HSE06 run on TiTa4S8 in P63/mmc, no. 194 finished: sizes of the largest moments within atomic spheres (Ti) = 0.81 μB